Compound, Symmetry, System, Method, Nearest-neighbor Bi-Se distance (charge state +1) [Å], Displacement of Bi from the lattice site in charge state +1 [Å], Nearest-neighbor Bi-Se distance (charge state 0) [Å], Displacement of Bi from the lattice site in charge state 0 [Å], Nearest-neighbor Bi-Se distance (charge state -1) [Å], Displacement of Bi from the lattice site in charge state -1 [Å]
cristobalite-like GeSe2, "I-42d, #122", Bi atom occupying a Ge lattice site (BiGe), DFT-HSE06, 2.64, 0.43, 2.69, 0.08, 2.71, 0.55